Computed values

optPBE-vdW run on TiNi2Cu (Pmmn), (100) surface, 4.2 Å film finished: near-Fermi-level density of states (DOS, window half-width ≈ 0.2 eV) = 0.720 states/eV per atom